compound; symmetry; system; theory; ionization potential [eV]
(01-18) InCdSbTe surface; R3m, No. 160; top layer InCdSbTe, then InCdSbTe, from the bulk band edges; HSE06; 5.08
(001) chalcopyrite silver gallium ditelluride surface; -; top layer half a plane of Te, then AgGa, from the bulk band edges; r²SCAN+rVV10; 4.78
Y2CoF8; C2/m; (001) surface, ending in F over 2 F, from the bulk band edges; r²SCAN+U; 7.02
(110) Be2Si2As3P surface; C2, No. 5; top layer half a plane of As, then Be, As and Si, from the bulk band edges; HSE06; 5.05
(10-1) Sn5MgTe6 surface; C2/m, No. 12; top layer Te, then MgSn5Te4, from the bulk band edges; r²SCAN+rVV10; 3.99
(20-1) monoclinic AlGaO3 surface; C2/m, No. 12; top layer Ga, then O, from the bulk band edges; r²SCAN; 8.17
(112) BiCa2Ba2SbS surface; I4mm, No. 107; top layer half a plane of S, then Sb, from the bulk band edges; HSE06; 4.24
(0001) CaSiTeO6 surface; P312, No. 149; top layer half a plane of Ca, then 3 O, from the bulk band edges; HSE06; 5.88